Computed values

## Ti4C3N (R-3m), -2.4% biaxial strain in the (0001) plane
PBEsol results
V/N: 9 A^3/atom

## GeSi4C5 (I-4m2), -2.4% uniaxial strain along [110]
r2SCAN+D3(BJ) results
V/N: 10 A^3/atom

## CoFe₃Ni₂ (No. 12), biaxially strained by +1% in the (001) plane
SevenNet-0 (machine-learned potential) results
V/N: 11 A^3/atom

## Fe6CoPt (P4/mmm), -0.5% biaxial strain in the (001) plane
PBEsol results
V/N: 12 A^3/atom